Simulation summary

At the optB86b-vdW level, C₁₂H₁₁Cl₃CoN₆ (space group P-1) (P = 1 GPa) shows a computed Eg of 0.97 eV.

At the GGA-PBEsol level, CrRh₃ (space group Pm-3m) (parallel spin configuration) shows a density of states N(E) averaged over approximately EF ± 0.4 eV of 0.986 states/eV per atom, a spin polarisation near the Fermi level of 33.70 % and a maximum site-projected spin moment of 1.629 Bohr magnetons.

At the PET-MAD-S 1.6 (machine-learned potential) level, Sr2CoNbO6 (space group Fm-3m) shows a GH of 115.8 GPa, a polycrystalline Young's modulus (Hill) of 285.6 GPa, an elastic constant C11 of 355.2 GPa, an elastic constant C12 of 89.50 GPa, an elastic constant C44 of 105.7 GPa and a νH of 0.233.

According to r²SCAN, GeSi₁₃ (space group Cm) (P = 1.5 GPa) has a cell volume per atom of 20.0 Å3/atom.

At the DFT-LDA level, CaF2 (space group Fm-3m) (+3% biaxial strain in the (110) plane) shows a computed Eg of 6.62 eV. As measured, unstrained CaF2 (fluorite, Fm-3m) has a band gap of 12.2 eV (low temperature).

According to HSE06+D3(BJ), C₈H₆N₂O₂Te₄ (space group P-1) (P = 4 GPa) (remark: doubtful: the cell isn't fully relaxed) has a cell volume per atom of 11.7 Å3/atom.

According to PET-OMAD-S (machine-learned potential), Y₄AuAsSe₂ (space group Imma) has a speed of sound (shear waves, polycrystal) of 2.233 km/s and a Debye temperature derived from elastic moduli of 258.5 K.

At the optB86b-vdW level, ScGeSbSe₄ (space group R3m) (remark: doubtful: it includes the strain energy of another functional's geometry) shows a formation energy per atom of -0.76 eV/atom.